First-principles data

When the lithium lutetium telluride LiLuTe2 in P3m1 is calculated with LDA, the theoretical lowest direct bandgap is 2.057 eV.
When the zirconium palladium arsenide Zr3Pd4As4 in I-42m is calculated with PBEsol, the cell volume per atom is 19.8 A^3/atom.
When NbGa in Cmcm is calculated with HSE12, the near-Fermi-level density of states (DOS, window half-width ≈ 0.2 eV) is 0.171 states/eV per atom and the average v_F is 5.146 10⁵ m/s.
We ran G0W0+BSE on SrSc2HfO6 in R-3 and found that its binding energy of the lowest zero-momentum exciton is 0.959 eV, its energy of the lowest optically active exciton is 5.441 eV and its n_BSE(589 nm) is 1.977.